## Sn₂Se₃Te (Pm), Ge_{Sn} center (next to 5 Se and 1 Te), 1 of 8 replaced
MACE-MPA-0+D3(BJ) (machine-learned potential) results
ΔE_sub: 0.7 eV

## Hf₅Se₉Te (P3m1), Sb_{Se} center (site 1 of 9), 1 of 27 replaced
r²SCAN results
remark: doubtful: it includes the strain energy of another functional's geometry
ΔE_sub: 3.0 eV

## Pd₂LaGe (Pnma), Cd_{Pd} center, 1 of 16 replaced
rev-vdW-DF2 results
remark: doubtful: it includes the strain energy of another functional's geometry
ΔE_sub: 1.3 eV

## ZnCdMg₆S₈ (P4/mmm), Bi_{S} center (next to 6 Mg), 1 of 16 replaced
r²SCAN results
ΔE_sub: 5.1 eV

## Cu₂Ti₄O (Fd3̄m), Cr_{Ti} center (6-fold site), 1 of 16 replaced
GGA-PBEsol results
ΔE_sub: 1.0 eV

## berndtite (SnS₂) (P3̄m1), Ag_{Sn} center, 1 of 9 replaced
mBEEF results
remark: doubtful: it includes the strain energy of another functional's geometry
ΔE_sub: 3.1 eV

## Al₃PdZr₂ (R3̄m), Ti_{Zr} center, 1 of 8 replaced
PET-MAD-S 1.6 (machine-learned potential) results
ΔE_sub: 0.5 eV

## Zn₄Cd₄Se₇Te (P3m1), In_{Cd} center (site 3 of 4), 1 of 12 replaced
GGA-PBEsol results
ΔE_sub: 0.9 eV

## Ba2LaCu3O7 (P4mm), C substituting for O (site 3 of 4), 1 in 28
r²SCAN+D4 results
ΔE_sub: 7.0 eV

## A15 SnMo₃, Na_{Sn} center, 1 of 8 replaced
vdW-DF3-opt1 results
remark: doubtful: it includes the strain energy of another functional's geometry
ΔE_sub: 3.0 eV

## Fe₂CeP₂ (I4/mmm), La_{Ce} center, 1 of 5 replaced
HSE06 results
remark: doubtful: it includes the strain energy of another functional's geometry
ΔE_sub: 0.6 eV

## A15 Nb3Al (Pm-3n), Mg substituting for Nb, 1 in 24
GGA-PBEsol results
ΔE_sub: 0.5 eV

## InRhZrMg (F4̄3m), Sc_{Zr} center, 1 of 16 replaced
r²SCAN results
ΔE_sub: 0.2 eV

## kyanite (Al₂SiO₅) (P1̄), Li_{Si} center (site 2 of 2), 1 of 8 replaced
MS-PBEl results
remark: doubtful: it includes the strain energy of another functional's geometry
ΔE_sub: 8.8 eV

## RuO2 (Pa-3), Rh substituting for Ru, 1 in 8
r²SCAN-L results
remark: doubtful: it includes the strain energy of another functional's geometry
ΔE_sub: 0.4 eV

## YMg₃Ca₂ (P4/mmm), In_{Mg} center (14-fold site), 1 of 12 replaced
vdW-DF-cx results
remark: doubtful: it includes the strain energy of another functional's geometry
ΔE_sub: -1.1 eV

## Sb₁₀Se₃ (R3̄m), Br_{Se} center (6-fold site), 1 of 12 replaced
rVV10 results
ΔE_sub: -0.1 eV

## PdPtFe₅Mn (Amm2), Ag_{Pd} center, 1 of 4 replaced
GGA-PBEsol results
remark: doubtful: it relaxed to a cell whose proportions differ from the given one's by over 8%
ΔE_sub: 1.1 eV

## Sr4Zn2AlSi5 (P-6m2), Hg substituting for Zn, 1 in 6
PET-MAD-S 1.6 (machine-learned potential) results
remark: doubtful: the cells may differ in a second way, such as a distortion that only some of them made, so their differences needn't come from the stated change
ΔE_sub: 0.2 eV

## Nb3Ir (Pm-3n), Fe substituting for Ir, 1 in 8
HSE06 results
ΔE_sub: 3.5 eV

## TaSi2 (P3112), V substituting for Ta, 1 in 9
GGA-PBEsol results
ΔE_sub: 0.2 eV

## Zn₅Pt₅La₂ (Pmmm), Co_{Pt} center (next to 6 Zn), 1 of 10 replaced
r²SCAN+rVV10 results
ΔE_sub: 2.1 eV

## MoTiGe₄ (C2/m), Zr_{Ti} center, 1 of 6 replaced
MACE-MPA-0 (machine-learned potential) results
ΔE_sub: -0.3 eV

## HgMg₃S₄ (Cmmm), P_{S} center (next to 2 Hg and 4 Mg), 1 of 16 replaced
r²SCAN results
ΔE_sub: 2.5 eV

## PdRh₂ (P3̄m1), Ag_{Pd} center, 1 of 9 replaced
MACE-MPA-0 (machine-learned potential) results
ΔE_sub: 0.4 eV

## Ga₇P₄As₂Sb (R3m), Si_{Ga} center (site 3 of 7), 1 of 21 replaced
GGA-PBEsol results
remark: doubtful: it relaxed to a cell whose proportions differ from the given one's by over 8%
ΔE_sub: 1.4 eV

## Ni₉NbSi₂ (P4/mmm), Pd_{Ni} center (site 1 of 4), 1 of 36 replaced
GGA-PBEsol results
ΔE_sub: 0.4 eV

## WTa₄Se₁₀, Sb_{Ta} center (site 4 of 4) in a sheet, 1 of 8 replaced
HSE06 results
remark: doubtful: it includes the strain energy of another functional's geometry
ΔE_sub: 3.7 eV

## Ba₂Se₃ (Cmc2₁), Cs_{Ba} center, 1 of 12 replaced
GGA-PBEsol results
remark: doubtful
ΔE_sub: 2.4 eV

## La3LuO6 (Pm), S substituting for O (site 1 of 6), 1 in 18
GGA-PBEsol results
remark: doubtful: it relaxed to a cell whose proportions differ from the given one's by over 8%
ΔE_sub: 2.7 eV

## NiBa₂Si₃ (P6̄2m), Ge_{Si} center (site 1 of 2), 1 of 18 replaced
r²SCAN results
ΔE_sub: -0.1 eV

## Pd₃MgCa₂As₄ (P4̄m2), Au_{Pd} center (4-fold site), 1 of 12 replaced
r²SCAN+SOC results
remark: doubtful: it includes the strain energy of another functional's geometry
ΔE_sub: 0.5 eV